Calculated properties

1. germanium dangling bond with three oxygen neighbors close to the interface of nitrided GeO2 with Ge(001), 5.1 Å into the amorphous GeO2 from interface 1, total charge 0, reaction: Ge• + HF → Ge-F + H: HISS + transition-state theory with a kT/h prefactor (remark: one path at one site in one model; the released atom ends up bonded, not free; an end point may not be fully relaxed; more than one step, with one saddle converged; not checked against measurements) log10 kf (kf in s⁻¹, ZPE-corrected) at 125 °C -7.6, log10 kf (kf in s⁻¹, ZPE-corrected) at 400 °C 1.0